Calculations on reacted Cl2 (split into 2 × Cl (on Ru)) on bare Ru(0001) (coverage 0.99 per nm²) with r2SCAN on r2SCAN+rVV10 geometries (remark: other products may be lower) yield a work function with the adsorbate of 4.96 eV.
Calculations on intact adsorbed RuO4 on bare Mo(110) (coverage 0.89 per nm²) with r2SCAN on r2SCAN+rVV10 geometries (remark: partly dissociated, with a bond stretched by over 18%; at best metastable, as a reacted form is lower) yield a work function with the adsorbate of 4.94 eV.